DFT results

AlCl3 adsorbed on aminated monoclinic HfO2(001), with 3.8 bridging NH2 and 3.8 bridging OH per nm², coverage 0.95 per nm², intact by r2SCAN+rVV10 (remark: the surface is metastable, as it has a lower form) → shortest Cl-Hf bond length between adsorbate and surface 2.99 Å, shortest Al-O bond length between adsorbate and surface 1.79 Å, closest H···Cl hydrogen-bonding contact, surface N-H as donor 2.25 Å, largest change in d(Al–Cl) from the free to the adsorbed molecule 0.128 Å